Calculated properties

HISS gives a neutral Pt-on-Zn antisite (site 2 of 2) in TaPt4Zn3 (space group P4/mmm) (32-atom cell) a near-Fermi-level density of states (DOS, window half-width ≈ 0.4 eV) of 0.275 states/eV per atom. DFT (r2SCAN) predicts that the neutral hydrogen interstitial in V5B2P (space group I4/mcm) (32 atoms per supercell) has a maximum host-atom displacement of 0.021 Å.